Simulation summary

## ε-FeO₂H
r²SCAN+U results
calculated density: 4.43 g/cc
expt.: FeO2H (α, goethite, Pnma): density = 4.26 g/cm³

## Pd8Pt (space group I4/mmm)
PBE results
calculated density: 12.60 g/cc
formation energy with respect to competing phases: 5 meV per atom
E_coh per atom: 3.93 eV/atom
electronic DOS g(EF): 2.38 per eV per atom

## YTlS₂ (space group R3̄m, No. 166)
r²SCAN+rVV10 results
calculated density: 5.76 g/cc
formation energy with respect to competing phases: -38 meV per atom
E_coh per atom: 4.95 eV/atom

## YLuF₆ (space group P6̄m2, No. 187)
r2SCAN results
calculated density: 6.95 g/cc
formation energy with respect to competing phases: 83 meV per atom
E_coh per atom: 6.07 eV/atom

## filled skutterudite Fe₄ThP₁₂
r2SCAN results
calculated density: 5.83 g/cc
formation energy with respect to competing phases: -38 meV per atom
E_coh per atom: 4.44 eV/atom

## Be₃Cu₄B₃S₁₀ (space group C2, No. 5)
PBE results
calculated density: 3.58 g/cc
formation energy with respect to competing phases: 9 meV per atom
E_coh per atom: 4.27 eV/atom
electronic DOS g(EF): 0.51 per eV per atom

## Ba2Ag3P2I (space group R-3m)
PBE results
calculated density: 5.63 g/cc
formation energy with respect to competing phases: 65 meV per atom
E_coh per atom: 3.19 eV/atom

## CrCo₂Cl₆ (space group Pnnm, No. 58)
r²SCAN+U+rVV10 results
calculated density: 3.43 g/cc
formation energy with respect to competing phases: 47 meV per atom